Simulation summary

## an antiparallel bilayer of WGe2N4 in AbBcBbA AcCbCcA stacking, sites lettered from the bottom, anions in capitals
r²SCAN+rVV10 results
remark: not checked against measurements
relative stacking energy, referenced to AbBcBbA BaAcAaB: 104.69 meV per unit cell
spacing of the atomic planes bounding the van der Waals gap: 3.397 angstrom

## bilayer of WSiGeN4 (N-Si-N-W-N-Ge-N from the bottom) on WSiGeN4 (N-Ge-N-W-N-Si-N from the bottom) in AbBcBbA CbBaBbC stacking, site order: bottom to top, uppercase = anion
r²SCAN+rVV10 results
remark: not checked against measurements
relative stacking energy, referenced to AbBcBbA BaAcAaB: 50.31 meV per unit cell
spacing of the atomic planes bounding the van der Waals gap: 3.123 angstrom
interlayer shear frequency ω_S in the rigid-layer model: 7.6 cm-1
layer-breathing mode (LBM) frequency for rigid layers: 25.1 cm-1

## bilayer of WSiGeN4 (N-Ge-N-W-N-Si-N from the bottom) on WSi2N4 in AbBcBbA AcCbCcA stacking, sites labeled bottom to top, uppercase for anions and lowercase for cations, strained to the same lattice parameter
optB86b-vdW results
remark: not checked against measurements
relative stacking energy, referenced to AbBcBbA BaAcAaB: 75.47 meV per unit cell
spacing of the atomic planes bounding the van der Waals gap: 3.408 angstrom
electrostatic potential difference (vacuum above minus vacuum below): 529.9 mV